DFT results

At the r2SCAN+rVV10 level, Yb2(C3H2O6)3·6H2O [R32] shows a ratio of bulk modulus to shear modulus of 2.19, a longitudinal speed of sound of 5.07 km/s, a v_t of 2.70 km/s, an average sound velocity of 3.02 km/s, a θ_D of 418 K and a κ_ph,min of 1.3 W/mK.
At the DFT-r2SCAN level, BaLa2Ag3 [P4/mmm, #123] shows a computed electronic band gap of 0.00 eV.
According to r2SCAN+rVV10, Cs3LiNp3S8 [R-3m, #166] has an atomic volume of 30.1 Å³/atom.
At the r2SCAN+rVV10 level, K3Ag2Cl6 [I4/mmm] shows an atomic volume of 27.7 Å³/atom.